DFT results

compound  space group  theory  result
MgNbRh2  I4/mmm  DFT (r2SCAN)  field gradient Vzz (Mg) -0.11 ×10²¹ V/m²; field gradient's asymmetry (Mg) 0.00; quadrupole coupling size (Mg) 0.514 MHz; highest NQR line (Mg) 0.154 MHz; field gradient Vzz (Nb) -1.24 ×10²¹ V/m²; field gradient's asymmetry (Nb) 0.00
VCu$_{6}$Zn$_{5}$  Cmmm  DFT (r2SCAN)  mean Bader charge (V) 0.97 e; mean Bader charge (Cu) -0.28 e; mean Bader charge (Zn) 0.14 e
Ba$_{2}$In$_{3}$Sn$_{2}$  C2/m  DFT (r2SCAN)  mean interband ε2 from 800 to 2500 nm 35
NbNi6Zn5  P2/m  DFT (r2SCAN)  absorption of a small sphere in water (400 to 700 nm) 13 μm²/μm³; absorption of a small sphere in water (700 to 1350 nm) 4.3 μm²/μm³